Calculated properties

- corundum alumina, interstitial Cl diffusion, 1+ charge state: CCSD(T) embedded in RPA+ (remark: this method missed its lab check) migration barrier in all three dimensions 1.72 eV
- BaZnSn (space group P6_3/mmc, #194), (0001)-oriented surface, top layer half a plane of Ba, then ZnSn: r²SCAN out-of-plane displacement of outer barium atoms (positive away from the slab centre) -0.45 Å
- V2Te2O9 (space group P21/c), O vacancy, site 4e at 0.19 0.64 0.95: r²SCAN with HSE06 band edges (remark: further charges may be stable) FWHM at 300 K of the luminescence from hole capture by a centre of charge +1 0.63 eV
- ScInSe2 (space group R3m, #160), (01-12)-oriented surface, top layer Se, then Sc, Se and In: r²SCAN+rVV10 work function φ 5.07 eV
- HgZn2Te3 (space group Cc, #9), missing Hg atom, in the growth that favours it most: r²SCAN+rVV10 with HSE06 band edges energy of formation for net charge +2 with the electron chemical potential at the VBM 2.15 eV, energy of formation for net charge 0 with the electron chemical potential at the VBM 1.96 eV, energy of formation for net charge -1 with the electron chemical potential at the VBM 1.99 eV, energy of formation for net charge -2 with the electron chemical potential at the VBM 2.10 eV
- Fe3CoB4 (space group Pm), (001) surface, ending in Co over B: r²SCAN work function φ 4.39 eV
- Ag2HgSnS4 (space group I-42m), (001) surface, ending in half a plane of Ag over 2 S, from the bulk band edges: r²SCAN+rVV10 EA 5.07 eV
- SrHf4(AsO4)6 (space group R-3, #148), (10-14)-oriented surface, top layer O, then Hf2O2: r²SCAN out-of-plane displacement of outer oxygen atoms (positive away from the slab centre) -0.02 Å
- Bi2O2(TeO3) (space group Aem2, #39), substitutional N on the O site, site 8d at 0.43 0.14 0.21: HSE06 (-1/+1) charge transition level above the VBM 1.20 eV, (-1/+1) charge transition level below the CBM 1.94 eV
- zinc-blende GaSb (space group F-43m), Zn on Ga's site next to a vacancy of Ga: HSE06 (remark: the host may rearrange around Zn_Ga–v_Ga(0)) pair binding energy (Zn_Ga[-1] + V_Ga[-1] + 2 h⁺ ⇌ (Zn_Ga-V_Ga)[0], energy released on pairing) 0.33 eV
- lanthanum phosphate (LaPO4) (space group P6_222, #180), (21-30)-oriented surface, top layer O (out of LaPO6), then O, half a plane of La2P2O2, O, LaPO5 (out of LaPO6) and O, from the bulk band edges: r²SCAN E_vac − E_VBM 7.56 eV
- Sc2Ge3 (space group Immm, #71), (011)-oriented surface, top layer half a plane of Ge, then Sc: r²SCAN surface formation energy 0.85 J m⁻²
- Sr3In2O6 (space group I4/mmm, #139), (101)-oriented surface, top layer InO, then O: r²SCAN surface formation energy 0.74 J m⁻²
- diamond cubic silicon (space group Fd-3m, #227), substitutional Pt dopant complexed with a C interstitial: HSE06 (remark: Pt_Si–C_i can rearrange into a lower defect) M_tot (q = +1) 1 Bohr magnetons, M_tot (q = -1) 1 Bohr magnetons
- Pd4S (space group P-421c), (100) surface, ending in half a plane of S over Pd: r²SCAN work function φ 5.11 eV
- Y6TaO12 (space group R-3, #148), (0001)-oriented surface, top layer 3 O, then 3 O and 3 Y: r²SCAN out-of-plane displacement of outer oxygen atoms (positive away from the slab centre) -0.10 Å
- AgGa0.233Rh0.767O2 (space group R-3m), random alloy: HSE06 computed band gap 2.50 eV
- PbFCl-type praseodymium oxychloride (space group P4/nmm, #129): r²SCAN (remark: 4f levels left out) ΔE_hull 0.0 meV atom⁻¹, density 5.57 g/cc
- Mg2P2Se6 (space group R-3), interstitial H: HSE06 (-1/+1) charge transition level above the VBM 1.39 eV, (-1/+1) charge transition level below the CBM 1.62 eV
- Fe2InO4 (space group P2/c, #13), (20-1)-oriented surface, top layer O, then Fe, O, O, In, O, Fe and O: r²SCAN mean tensile surface stress (τ11 + τ22)/2 1.7 N/m
- CaFe2O4-type strontium yttrium oxide, Y interstitial: DD-RSH-CAM (-2/0) charge transition level above the VBM 6.57 eV, (-2/0) charge transition level below the CBM 0.24 eV, (-3/-2) charge transition level above the VBM 6.77 eV, (-3/-2) charge transition level below the CBM 0.04 eV
- IGZO (InGaZnO4) (space group P2/m, #10), substitutional F on the O site complexed with substitutional Mg on the Zn site, an ordered alloy: HSE06 (remark: shallow levels aren't counted) only stable defect charge 1 e
- AgAu9In2 (space group P4/mmm, #123), neutral missing Au atom, site 2e at 0 0.5 0.5, Au-rich: r²SCAN E_f (unrelaxed) 0.17 eV, total magnetic moment change ΔM 0.0 Bohr magnetons
- RbSbS2 (space group P-1, #2), substitutional Te on the Sb site, site 2i at 0.28 0.99 0.59, in the growth that favours it most: r²SCAN+rVV10 with HSE06 band edges (remark: further charges may be stable) energy of formation for net charge +1 with the electron chemical potential at the VBM -0.87 eV, energy of formation for net charge -1 with the electron chemical potential at the VBM 1.86 eV
- ordered CdTe0.25Se0.25S0.5 (space group I-42m, #121), substitutional Li on the Cd site: DD-RSH-CAM (remark: further charges may be stable) (-1/+1) charge transition level above the VBM 0.30 eV, (-1/+1) charge transition level below the CBM 1.73 eV
- Ca5AuZn2 (space group I4/mcm, #140), (001)-oriented surface, top layer 2 Ca, then CaZn2: r²SCAN work function φ 2.81 eV
- Mg2ZnO3 (space group P-3m1, #164), Zn interstitial: HSE06 (remark: further charges may be stable) (+1/+2) charge transition level above the VBM 4.20 eV, (+1/+2) charge transition level below the CBM 0.77 eV
- trirutile-type magnesium tantalate, (110)-oriented surface, top layer 2 O, then O: r²SCAN out-of-plane displacement of outer oxygen atoms (positive away from the slab centre) -0.01 Å
- CuPt-ordered Ga2AsP (space group R3m), Mg on Ga's site, site 3a at 0 0 0.5: HSE06 (-1/0) charge transition level above the VBM 0.04 eV, (-1/0) charge transition level below the CBM 1.81 eV
- silicon pyrophosphate (SiP2O7) (space group P6_3/m, #176), substitutional Al on the Si site: DD-RSH-CAM (remark: further charges may be stable) (-1/0) charge transition level above the VBM 3.01 eV, (-1/0) charge transition level below the CBM 8.17 eV
- C (space group Fd-3m), Al on C's site next to Be on C's site: HSE06 pair binding energy (p-type limit, EF = Ev, energy released on pairing) 5.45 eV, pair binding energy (EF = Ev + Eg/2, energy released on pairing) 2.69 eV, pair binding energy (n-type limit, EF = Ec, energy released on pairing) -2.61 eV, pair binding energy (neutral pair from neutral constituents, energy released on pairing) 5.07 eV
- Bi3In5S12 (space group C2/m, #12), missing In atom, site 2c at 0 0 0.5, in the growth that favours it most: r²SCAN with HSE06 band edges (remark: further charges may be stable) defect formation energy E^f for a mid-gap Fermi level 0.91 eV